DFT (r2SCAN) run on monoclinic Co₂GeSi in P2₁ finished: computed energy separation between the highest filled and lowest empty states = 0.000 eV
HSE06+D3(BJ) run on Na3BiO4 in P2/c, neutral O vacancy (4-fold site), 32-atom cell finished: computed energy separation between the highest filled and lowest empty states = 1.501 eV
DFT (PBE) run on orthorhombic Sn₄GeSi₃ in Pmm2, As at the Si position (site 1 of 3), 16.7% As-doped finished: computed energy separation between the highest filled and lowest empty states = 0.000 eV
GFN1-xTB (tight binding) run on trigonal WMoS₃Se in P3m1, neutral S monovacancy (site 3 of 6), 36 atoms per supercell finished: computed energy separation between the highest filled and lowest empty states = 0.650 eV